DFT results

## chalcopyrite CuAlS₂, gap: HSE06, wavelength: 589, thickness: 500
r2SCAN with independent particles and HSE06's gap, at 589 nm results
index of refraction at λ = 589 nm (if hν is below the direct bandgap): 2.465
birefringence at 589 nm (if below the direct band gap): 0.022

## orthorhombic Ba₂SiO₄, gap: HSE06, wavelength: 589, thickness: 500
r2SCAN with independent particles and HSE06's gap, at 589 nm results
index of refraction at λ = 589 nm (if hν is below the direct bandgap): 1.818
birefringence at 589 nm (if below the direct band gap): 0.024

## Ba₂Nb₂O₇ in Cmcm, #63, gap: own, wavelength: 589, thickness: 500
r2SCAN with independent particles and r2SCANh's gap, at 589 nm results
index of refraction at λ = 589 nm (if hν is below the direct bandgap): 2.20
birefringence at 589 nm (if below the direct band gap): 0.104

## TiGeO₄ in Cmmm, #65, gap: own, wavelength: 589, thickness: 500
r2SCAN with independent particles and r2SCANh's gap, at 589 nm results
index of refraction at λ = 589 nm (if hν is below the direct bandgap): 2.306
birefringence at 589 nm (if below the direct band gap): 0.172

## Mg2AuTaO6 in P21/m, gap: HSE06, wavelength: 589, thickness: 500
r2SCAN with independent particles and HSE06's gap, at 589 nm results
index of refraction at λ = 589 nm (if hν is below the direct bandgap): 2.31
birefringence at 589 nm (if below the direct band gap): 0.285

## wurtzite-derived Zn₂PN₃, gap: HSE06, wavelength: 589, thickness: 500
r2SCAN with independent particles and HSE06's gap, at 589 nm results
index of refraction at λ = 589 nm (if hν is below the direct bandgap): 2.18
birefringence at 589 nm (if below the direct band gap): 0.009

## BiCuP₂Se₆ in R3̄, #148, gap: HSE06, wavelength: 589, thickness: 500
r2SCAN+rVV10 with independent particles and HSE06's gap, at 589 nm results
index of refraction at λ = 589 nm (if hν is below the direct bandgap): 3.563
birefringence at 589 nm (if below the direct band gap): 0.697

## dugganite-type Pb₃Zn₃V₂TeO₁₄, gap: HSE06, wavelength: 589, thickness: 500
r2SCAN with independent particles and HSE06's gap, at 589 nm results
index of refraction at λ = 589 nm (if hν is below the direct bandgap): 2.075
birefringence at 589 nm (if below the direct band gap): 0.008

## 2H-CuScO2 in P63/mmc, gap: HSE06, wavelength: 589, thickness: 500
r2SCAN with independent particles and HSE06's gap, at 589 nm results
index of refraction at λ = 589 nm (if hν is below the direct bandgap): 2.30
birefringence at 589 nm (if below the direct band gap): 0.205

## Li₇TaO₆ in R3, #146, gap: HSE06, wavelength: 589, thickness: 500
r2SCAN with independent particles and HSE06's gap, at 589 nm results
index of refraction at λ = 589 nm (if hν is below the direct bandgap): 1.814
birefringence at 589 nm (if below the direct band gap): 0.036

## WO3 in P21/c, gap: own, wavelength: 589, thickness: 500
r2SCAN with independent particles and r2SCANh's gap, at 589 nm results
index of refraction at λ = 589 nm (if hν is below the direct bandgap): 2.39
birefringence at 589 nm (if below the direct band gap): 0.185

## Sr₂AlTaO₆ in P4/mmm, #123, gap: own, wavelength: 589, thickness: 500
r2SCAN with independent particles and r2SCAN0's gap, at 589 nm results
index of refraction at λ = 589 nm (if hν is below the direct bandgap): 1.948
birefringence at 589 nm (if below the direct band gap): 0.056